Cd₂Zn₃Se₂Te₃ in Cm, (010) facet, film 8.6 angstroms in thickness | hybrid DFT (HSE06) | ionisation energy 5.96 eV
YbMgSi in Pnma, Cd at the Mg position, sublattice concentration 1/8 | DFT (r2SCAN) (remark: doubtful) | N(E) within ~0.4 eV of E_F 4.858 states/eV per atom
ε-In₂S₃, (11-20) facet, film 13.1 angstroms in thickness | DFT (PBEsol) | ionisation energy 6.19 eV
Zr₂NiAsP in P6₃/mmc, (11-20) facet, film 3.8 angstroms in thickness | DFT (PBEsol) | workfunction 4.18 eV
Fe₃Pt₂Ni in C2/m, (100) facet, film 12.8 angstroms in thickness | PET-OMat-S (machine-learned potential) | surface energy 1.49 J/m2
CsRbLiDyBr₆ in Pmmm | DFT (r2SCAN) (remark: doubtful: it includes the strain energy of another functional's geometry) | enthalpy of formation -2.13 eV atom⁻¹
Zr₂Sn₃S₇Se₃ in Cm | MACE-MPA-0+D3(BJ) (machine-learned potential) | volume 23.0 Å^3/atom
ZrS₂Br₂ in P-1, 2D sheet, 4 ML | r2SCAN+D3(BJ)-ATM | cleavage energy E_cl 0.19 J/m2